Calculated properties

Sc₆SiP₂Se₃ in C2/m, no. 12 by r²SCAN → unscreened plasma energy of free electrons 3.98 eV, least unscreened plasma energy over polarisations 3.44 eV, lowest plasmon 17.84 eV, sunlight absorbed by an opaque piece 60 %, daylight through a 10 nm film 42 %, width of hyperbolic range 0.07 eV
Ca2Zn6Ga in P-3m1 by r²SCAN → unscreened plasma energy of free electrons 5.29 eV, least unscreened plasma energy over polarisations 5.15 eV, lowest plasmon 12.38 eV, plasmonic quality −ε1/ε2 at 633 nm 1.2, sunlight absorbed by an opaque piece 25 %, daylight through a 10 nm film 25 %
Sr₃Y₃ScTe₈ in R3̄m, no. 166 by r2SCAN+rVV10 → unscreened plasma energy of free electrons 2.76 eV, least unscreened plasma energy over polarisations 2.46 eV, lowest plasmon 1.15 eV, width of clear window above plasmon 1.19 eV, sunlight absorbed by an opaque piece 73 %, daylight through a 10 nm film 78 %
Yb₂CdPb in Fm3̄m, no. 225 by r²SCAN → unscreened plasma energy of free electrons 3.33 eV, lowest plasmon 9.41 eV, plasmonic quality −ε1/ε2 at 633 nm 0.24, sunlight absorbed by an opaque piece 38 %, daylight through a 10 nm film 24 %, mean interband ε2 from 800 to 2500 nm 40
CaRu2GeC in Cmcm by r²SCAN → unscreened plasma energy of free electrons 3.63 eV, least unscreened plasma energy over polarisations 2.90 eV, lowest plasmon 15.58 eV, sunlight absorbed by an opaque piece 46 %, daylight through a 10 nm film 34 %, width of hyperbolic range 0.00 eV
BiZrO₄ in Cmmm, no. 65 by r²SCAN → unscreened plasma energy of free electrons 2.34 eV, least unscreened plasma energy over polarisations 0.98 eV, lowest plasmon 1.15 eV, interband onset 2.45 eV, width of clear window above plasmon 1.30 eV, sunlight absorbed by an opaque piece 77 %
NbRh₂Au in P4/mmm, no. 123 by r²SCAN → unscreened plasma energy of free electrons 3.26 eV, least unscreened plasma energy over polarisations 3.00 eV, lowest plasmon 12.43 eV, sunlight absorbed by an opaque piece 37 %, daylight through a 10 nm film 8 %, width of hyperbolic range 0.00 eV
Sc₃SbN₂ in P6₃/mmc, no. 194 by r²SCAN → unscreened plasma energy of free electrons 4.82 eV, least unscreened plasma energy over polarisations 3.14 eV, lowest plasmon 13.84 eV, plasmonic quality −ε1/ε2 at 633 nm 0.59, sunlight absorbed by an opaque piece 41 %, daylight through a 10 nm film 48 %
Ca₅Si₄ in C2/m, no. 12 by r²SCAN → unscreened plasma energy of free electrons 1.70 eV, least unscreened plasma energy over polarisations 1.06 eV, lowest plasmon 13.22 eV, sunlight absorbed by an opaque piece 59 %, daylight through a 10 nm film 26 %, width of hyperbolic range 0.00 eV
Ca2Pt6BP in Pmmn by r²SCAN → unscreened plasma energy of free electrons 2.92 eV, least unscreened plasma energy over polarisations 2.63 eV, lowest plasmon 13.30 eV, plasmonic quality −ε1/ε2 at 633 nm 0.13, sunlight absorbed by an opaque piece 43 %, daylight through a 10 nm film 30 %
ScAgGe₂ in P4/mmm, no. 123 by r²SCAN → unscreened plasma energy of free electrons 6.25 eV, least unscreened plasma energy over polarisations 6.11 eV, lowest plasmon 15.25 eV, plasmonic quality −ε1/ε2 at 633 nm 0.41, sunlight absorbed by an opaque piece 31 %, daylight through a 10 nm film 20 %
Sr₂GaBi₅ in I4mm, no. 107 by r2SCAN+rVV10 → unscreened plasma energy of free electrons 5.39 eV, least unscreened plasma energy over polarisations 4.25 eV, lowest plasmon 12.52 eV, plasmonic quality −ε1/ε2 at 633 nm 0.69, sunlight absorbed by an opaque piece 28 %, daylight through a 10 nm film 22 %
TaMnCo4 in F-43m by r²SCAN → unscreened plasma energy of free electrons 3.68 eV, lowest plasmon 9.67 eV, plasmonic quality −ε1/ε2 at 633 nm 0.09, sunlight absorbed by an opaque piece 38 %, daylight through a 10 nm film 19 %, mean interband ε2 from 800 to 2500 nm 56
DyFe₄Al₈ in I4/mmm, no. 139 by r²SCAN → unscreened plasma energy of free electrons 3.95 eV, least unscreened plasma energy over polarisations 3.03 eV, lowest plasmon 17.40 eV, sunlight absorbed by an opaque piece 44 %, daylight through a 10 nm film 29 %, width of hyperbolic range 0.00 eV
Ni₄Al₃Si in P4/mmm, no. 123 by r²SCAN → unscreened plasma energy of free electrons 6.52 eV, least unscreened plasma energy over polarisations 6.00 eV, lowest plasmon 18.92 eV, sunlight absorbed by an opaque piece 39 %, daylight through a 10 nm film 33 %, width of hyperbolic range 0.00 eV
Y₂RhCu in P2₁/m, no. 11 by r²SCAN → unscreened plasma energy of free electrons 3.89 eV, least unscreened plasma energy over polarisations 3.05 eV, lowest plasmon 12.52 eV, plasmonic quality −ε1/ε2 at 633 nm 0.00, sunlight absorbed by an opaque piece 42 %, daylight through a 10 nm film 27 %
Y5Si2Sb2 in Cmce by r2SCAN+rVV10 → unscreened plasma energy of free electrons 2.00 eV, least unscreened plasma energy over polarisations 1.49 eV, lowest plasmon 14.80 eV, sunlight absorbed by an opaque piece 56 %, daylight through a 10 nm film 32 %, width of hyperbolic range 0.00 eV
HfTiRu in Imma, no. 74 by r²SCAN → unscreened plasma energy of free electrons 3.05 eV, least unscreened plasma energy over polarisations 2.73 eV, lowest plasmon 16.08 eV, sunlight absorbed by an opaque piece 39 %, daylight through a 10 nm film 17 %, width of hyperbolic range 0.00 eV
La2Zn5Al3 in Ibam by r²SCAN → unscreened plasma energy of free electrons 4.60 eV, least unscreened plasma energy over polarisations 4.47 eV, lowest plasmon 13.00 eV, sunlight absorbed by an opaque piece 40 %, daylight through a 10 nm film 21 %, width of hyperbolic range 0.00 eV
Ni₂In₂Ga in Immm, no. 71 by r²SCAN → unscreened plasma energy of free electrons 6.53 eV, least unscreened plasma energy over polarisations 5.44 eV, lowest plasmon 13.64 eV, plasmonic quality −ε1/ε2 at 633 nm 0.04, sunlight absorbed by an opaque piece 40 %, daylight through a 10 nm film 29 %
Sc₂NiAl₃ in P6₃/mmc, no. 194 by r²SCAN → unscreened plasma energy of free electrons 2.81 eV, least unscreened plasma energy over polarisations 2.49 eV, lowest plasmon 16.00 eV, sunlight absorbed by an opaque piece 44 %, daylight through a 10 nm film 23 %, width of hyperbolic range 0.00 eV
VWCr₂ in P4/mmm, no. 123 by r²SCAN → unscreened plasma energy of free electrons 5.99 eV, lowest plasmon 11.31 eV, sunlight absorbed by an opaque piece 41 %, daylight through a 10 nm film 11 %, width of hyperbolic range 0.00 eV, mean interband ε2 from 800 to 2500 nm 21
RhTi₂Se₄ in C2/m, no. 12 by r²SCAN → unscreened plasma energy of free electrons 2.73 eV, least unscreened plasma energy over polarisations 2.44 eV, lowest plasmon 7.69 eV, plasmonic quality −ε1/ε2 at 633 nm 0.00, sunlight absorbed by an opaque piece 51 %, daylight through a 10 nm film 40 %
SrPd₃In₂ in P6/mmm, no. 191 by r²SCAN → unscreened plasma energy of free electrons 4.90 eV, least unscreened plasma energy over polarisations 2.60 eV, lowest plasmon 7.50 eV, plasmonic quality −ε1/ε2 at 633 nm 0.75, sunlight absorbed by an opaque piece 38 %, daylight through a 10 nm film 41 %
Ti₅Ru₃ in P4/mmm, no. 123 by r²SCAN → unscreened plasma energy of free electrons 3.91 eV, least unscreened plasma energy over polarisations 2.08 eV, lowest plasmon 10.35 eV, sunlight absorbed by an opaque piece 42 %, daylight through a 10 nm film 12 %, width of hyperbolic range 0.00 eV
PdGa2Sn in P21/m by r²SCAN → unscreened plasma energy of free electrons 6.61 eV, least unscreened plasma energy over polarisations 5.94 eV, lowest plasmon 14.16 eV, plasmonic quality −ε1/ε2 at 633 nm 0.61, sunlight absorbed by an opaque piece 26 %, daylight through a 10 nm film 14 %
Zr₈C₃N₂ in C2/m, no. 12 by r²SCAN → unscreened plasma energy of free electrons 2.83 eV, least unscreened plasma energy over polarisations 2.02 eV, lowest plasmon 16.78 eV, plasmonic quality −ε1/ε2 at 633 nm 0.05, sunlight absorbed by an opaque piece 48 %, daylight through a 10 nm film 31 %
Pt₃Zn₇ in C2/m, no. 12 by r²SCAN → unscreened plasma energy of free electrons 6.97 eV, least unscreened plasma energy over polarisations 6.52 eV, lowest plasmon 15.30 eV, plasmonic quality −ε1/ε2 at 633 nm 1.1, sunlight absorbed by an opaque piece 27 %, daylight through a 10 nm film 36 %
PaHSeI in R3m by r2SCAN+rVV10 → unscreened plasma energy of free electrons 0.70 eV, least unscreened plasma energy over polarisations 0.41 eV, lowest plasmon 17.65 eV, sunlight absorbed by an opaque piece 77 %, daylight through a 10 nm film 81 %, width of hyperbolic range 0.00 eV
ScTi₄N₆ in Cmcm, no. 63 by r²SCAN → unscreened plasma energy of free electrons 2.55 eV, least unscreened plasma energy over polarisations 1.19 eV, lowest plasmon 12.47 eV, sunlight absorbed by an opaque piece 65 %, daylight through a 10 nm film 56 %, width of hyperbolic range 0.36 eV
Hf4NbSn3 in I4/mcm by r²SCAN → unscreened plasma energy of free electrons 2.61 eV, least unscreened plasma energy over polarisations 1.95 eV, lowest plasmon 17.35 eV, sunlight absorbed by an opaque piece 49 %, daylight through a 10 nm film 29 %, width of hyperbolic range 0.00 eV
IrPd₃In₄ in P4/mmm, no. 123 by r²SCAN → unscreened plasma energy of free electrons 6.29 eV, least unscreened plasma energy over polarisations 6.15 eV, lowest plasmon 12.03 eV, plasmonic quality −ε1/ε2 at 633 nm 0.26, sunlight absorbed by an opaque piece 36 %, daylight through a 10 nm film 40 %